compound; theory; remark; solute segregation energy from the preferred site in bulk iridium (negative for binding) [eV]
Mg diffusion along the Σ5 (210)[001] symmetric tilt grain boundary in fcc Ir; RPBE; the same calculation in r2SCAN missed its lab check; -0.59